r2SCAN meta-GGA predicts that Y3Co3Si7 (Amm2) has an Y 4d PDOS at EF (states/eV/Y atom) of 0.47, a Co 3d PDOS at EF (states/eV/Co atom) of 0.68 and a Si 3p PDOS at EF (states/eV/Si atom) of 0.21.
r2SCAN meta-GGA predicts that ScNi8 (I4/mmm, #139) has a Sc 3d PDOS at EF (states/eV/Sc atom) of 0.21 and a Ni 3d PDOS at EF (states/eV/Ni atom) of 0.81.
r2SCAN meta-GGA predicts that ZrCu4Al8 (I4/mmm, #139) has a Zr 4d PDOS at EF (states/eV/Zr atom) of 1.00, a Cu 3d PDOS at EF (states/eV/Cu atom) of 0.055 and an Al 3p PDOS at EF (states/eV/Al atom) of 0.16.
r2SCAN meta-GGA predicts that Ni2ZrIn (Pmma) has a Ni 3d PDOS at EF (states/eV/Ni atom) of 0.42, a Zr 4d PDOS at EF (states/eV/Zr atom) of 0.63, an In 5s PDOS at EF (states/eV/In atom) of 0.031 and an In 5p PDOS at EF (states/eV/In atom) of 0.22.
r2SCAN meta-GGA predicts that Ca3Cu4Zn2 (C2/m) has a Ca 3d PDOS at EF (states/eV/Ca atom) of 0.52, a Cu 3d PDOS at EF (states/eV/Cu atom) of 0.074 and a Zn 3d PDOS at EF (states/eV/Zn atom) of 0.008.
r2SCAN meta-GGA predicts that NbV7Mo4 (P-1) has a Nb 4d PDOS at EF (states/eV/Nb atom) of 0.64, a V 3d PDOS at EF (states/eV/V atom) of 1.32 and a Mo 4d PDOS at EF (states/eV/Mo atom) of 0.50.
r2SCAN meta-GGA gives TaVPt2 (Cmmm, #65) a Ta 5d PDOS at EF (states/eV/Ta atom) of 0.64, a V 3d PDOS at EF (states/eV/V atom) of 0.79 and a Pt 5d PDOS at EF (states/eV/Pt atom) of 0.23.
r2SCAN meta-GGA gives Co8MnS8 (Fm-3m, #225) a Co 3d PDOS at EF (states/eV/Co atom) of 0.74, a Mn 3d PDOS at EF (states/eV/Mn atom) of 0.46 and a S 3p PDOS at EF (states/eV/S atom) of 0.19.
r2SCAN+rVV10 gives La2Ru2I (P6_3/mmc, #194) a La 5d PDOS at EF (states/eV/La atom) of 0.26, a La 4f PDOS at EF (states/eV/La atom) of 0.030, a Ru 4d PDOS at EF (states/eV/Ru atom) of 0.43 and an I 5p PDOS at EF (states/eV/I atom) of 0.012.
r2SCAN meta-GGA gives CaCu2ZnSi (Imm2, #44) a Ca 3d PDOS at EF (states/eV/Ca atom) of 0.45, a Cu 3d PDOS at EF (states/eV/Cu atom) of 0.11, a Zn 3d PDOS at EF (states/eV/Zn atom) of 0.013 and a Si 3p PDOS at EF (states/eV/Si atom) of 0.54.
r2SCAN meta-GGA predicts that La3RhSn3Ge2 (P-62m, #189) has a La 5d PDOS at EF (states/eV/La atom) of 0.77, a La 4f PDOS at EF (states/eV/La atom) of 0.11, a Rh 4d PDOS at EF (states/eV/Rh atom) of 1.12, a Sn 5s PDOS at EF (states/eV/Sn atom) of 0.14, a Sn 5p PDOS at EF (states/eV/Sn atom) of 0.33 and a Ge 4s PDOS at EF (states/eV/Ge atom) of 0.048.
r2SCAN meta-GGA predicts that CaCe2RhPt2Pb3 (Amm2, #38) has a Ca 3d PDOS at EF (states/eV/Ca atom) of 0.24, a Ce 5d PDOS at EF (states/eV/Ce atom) of 0.51, a Ce 4f PDOS at EF (states/eV/Ce atom) of 2.09, a Rh 4d PDOS at EF (states/eV/Rh atom) of 0.27, a Pt 5d PDOS at EF (states/eV/Pt atom) of 0.10 and a Pb 6s PDOS at EF (states/eV/Pb atom) of 0.014.
r2SCAN meta-GGA predicts that TaP2 (tantalum diphosphide) (C2/m, #12) has a Ta 5d PDOS at EF (states/eV/Ta atom) of 0.073 and a P 3p PDOS at EF (states/eV/P atom) of 0.033.
r2SCAN meta-GGA gives Mn3Ti3S8 (R-3m, #166) a Mn 3d PDOS at EF (states/eV/Mn atom) of 0.090, a Ti 3d PDOS at EF (states/eV/Ti atom) of 1.06 and a S 3p PDOS at EF (states/eV/S atom) of 0.054.
r2SCAN meta-GGA predicts that LaZn2Al3 (C2/m, #12) has a La 5d PDOS at EF (states/eV/La atom) of 0.51, a La 4f PDOS at EF (states/eV/La atom) of 0.10, a Zn 3d PDOS at EF (states/eV/Zn atom) of 0.011 and an Al 3p PDOS at EF (states/eV/Al atom) of 0.23.
r2SCAN meta-GGA gives GdMgGa (P-62m) a Gd 5d PDOS at EF (states/eV/Gd atom) of 0.20, a Gd 4f PDOS at EF (states/eV/Gd atom) of 0.010, a Ga 4s PDOS at EF (states/eV/Ga atom) of 0.002 and a Ga 4p PDOS at EF (states/eV/Ga atom) of 0.10.